Calculated properties

* Co2GeMoSi2Ti3 (Pm): HSE06 (remark: doubtful: it includes the strain energy of another functional's geometry) mixing energy relative to Ti3MoCo2Si3 and Ti3MoCo2Ge3 in the Amm2 structure -18.32 meV atom⁻¹
* HfTa4Nb2C7 (C2/m), neutral Ta-on-Nb antisite, 28-atom cell, from the pure elements: r2SCAN-L (remark: doubtful: it includes the strain energy of another functional's geometry) E_form -0.05 eV
* Zr4AuGaN2 (P-6m2): r2SCAN DOS within ~0.2 eV of EF 0.415 states/eV per atom
* Br6Li2U (P-31c): r2SCAN+D3(BJ) (remark: not the ground state) average volume per atom 28.6 A^3/atom
* MgRh6Si4 (P-6m2), neutral Rh vacancy (4-fold site), 33-atom cell, from the pure elements: r2SCAN+D3(BJ) E_form 2.03 eV
* Ag7Al3(110) (Pmm2), film thickness 4.7 Å: r2SCAN (remark: doubtful) DOS within ~0.2 eV of EF 0.304 states/eV per atom
* Ti3Co2Al3 (P-62m), neutral Ti vacancy, 24-atom cell, from the pure elements: HSE06 (remark: doubtful: it includes the strain energy of another functional's geometry) E_form 3.88 eV
* HgTe (P3221), Fe substituting for Hg, 1 in 12: HSE06 calculated largest gap near EF 1.238 eV, calculated energy gap between occupied and unoccupied states 1.238 eV, total magnetization of the cell 4 μ_B, largest single-site spin moment (m_max) 3.634 μ_B; vs experimental value: undoped HgTe (zincblende, F-43m): band gap 0.0 eV (298 K, zero-gap, direct)
* MoRu7(11-20) (P-6m2), film thickness 4.1 Å: HISS E_vac − EF 4.16 eV
* Pb5S2SeTe2 (C2/m), neutral v_{Te} defect, supercell size: 30 atoms, reference: pure elements: HSE06 (remark: doubtful) E_form 1.87 eV
* Pd3Sn4 (R-3m), (10-11) surface, 7.3 Å film: PBEsol E_vac − EF 4.30 eV
* GeRu4Si3 (P4/mmm): LDA DOS within ~0.4 eV of EF 0.174 states/eV per atom
* F4NiSr(010) (Cmc21), film thickness 14.3 Å: PBEsol (remark: not the ground state) largest single-site spin moment (m_max) 1.673 μ_B
* Ta2RuNiSi2 (R3m), (11-20) surface, 6.1 Å film: SCAN+rVV10 (remark: doubtful: it includes the strain energy of another functional's geometry) γ_surf 2.83 J/m²
* Zr4BTe4 (C2/m), (010) surface, 3.7 Å film: N12 E_vac − EF 3.76 eV
* Sn4PtS9Se (Cm), sheet, 1 layer: HISS (remark: doubtful) ionization potential (IP) 7.51 eV